DFT results

1. cubic diamond (carbon), H in an interstitial position neighboring a S substitutional, ground-state structure at each charge state q: hybrid DFT (HSE06) (remark: a charge isn't stable at this strain) transition level above the valence band top at -2% biaxial strain in the (001) plane in the most favourable orientation (0/-1) 5.157 eV, transition level above the valence band top at +2% biaxial strain in the (001) plane in the most favourable orientation (0/-1) 4.841 eV